Simulation summary

LaScO3 in P3m1 | SevenNet-0+D3(BJ) (machine-learned potential) | energy of formation -3.47 eV/atom
NaTi2CSb in P4/mmm | DFT-PBEsol | energy of formation -0.19 eV/atom
GaAlAs2 in Cm, Cm order | PET-MAD-S 1.6 (machine-learned potential) | energy of formation -0.52 eV/atom
BaPbTi2O6 in Pmm2 | DFT-PBEsol | energy of formation -2.82 eV/atom
Co5Pd3 in Pm | SevenNet-l3i5 (machine-learned potential) | energy of formation 0.02 eV/atom
Mg4SnSiO8 in F-43m | PBE+D3 | energy of formation -2.46 eV/atom
rhombohedral bismuth ferrite | DFT (LDA) (remark: doubtful: it includes the strain energy of another functional's geometry) | energy of formation -1.49 eV/atom
VPt2Si3 in Pmc2_1 | PET-OMat-S (machine-learned potential) | energy of formation -0.59 eV/atom
Rb2LiInCl6 in P4/mmm | DFT-PBEsol | energy of formation -1.64 eV/atom
Mg2CdZnO4 in Cm | DFT-PBEsol | energy of formation -1.92 eV/atom
W3Mn3B4 in Amm2 | DFT-PBEsol | energy of formation -0.44 eV/atom
W2MoN3 in Immm | DFT-PBEsol (remark: doubtful: it includes the strain energy of another functional's geometry) | energy of formation -0.26 eV/atom
simple cubic barium bismuthate | DFT-r2SCAN (remark: doubtful: it includes the strain energy of another functional's geometry) | energy of formation -2.01 eV/atom
BaSr2Hf3O9 in P-3m1 | DFT-PBEsol (remark: doubtful: it includes the strain energy of another functional's geometry) | energy of formation -3.48 eV/atom
W4S5Se3 in Pm, Pm chemical order, 35% hetero-pairs | PET-OMat-S (machine-learned potential) (remark: doubtful: it includes the strain energy of another functional's geometry) | energy of formation -0.69 eV/atom
NaGe2 in P-3m1 | DFT-PBEsol | energy of formation -0.03 eV/atom